Computed values

At the PET-OMAD-S (machine-learned potential) level, InAl2SbAs2 (space group P3m1) shows a C44 of 24.93 GPa, a Poisson's ratio ν_H in the Hill approximation of 0.281, an empirically estimated Vickers hardness of 4.313 GPa, a longitudinal acoustic velocity (polycrystalline average) of 4.535 km s⁻¹, an aggregate shear-wave velocity V_S of 2.502 km s⁻¹ and a Debye temperature derived from elastic moduli of 277.7 K.

According to PET-OMat-S (machine-learned potential), Mg2Na2PSb (space group P4mm) has a C44 of 14.94 GPa, a Poisson's ratio ν_H in the Hill approximation of 0.252, a longitudinal acoustic velocity (polycrystalline average) of 4.480 km s⁻¹, an aggregate shear-wave velocity V_S of 2.579 km s⁻¹ and a Debye temperature derived from elastic moduli of 292.9 K.

At the hybrid DFT (HSE06) level, AlZnAgTi (space group F-43m) shows a C44 of 54.33 GPa and a Poisson's ratio ν_H in the Hill approximation of 0.386.

At the PET-OMat-S (machine-learned potential) level, InAgTiMg (space group P4mm) shows a C44 of 51.12 GPa, a Poisson's ratio ν_H in the Hill approximation of 0.284, a longitudinal acoustic velocity (polycrystalline average) of 4.329 km s⁻¹, an aggregate shear-wave velocity V_S of 2.378 km s⁻¹ and a Debye temperature derived from elastic moduli of 293.7 K.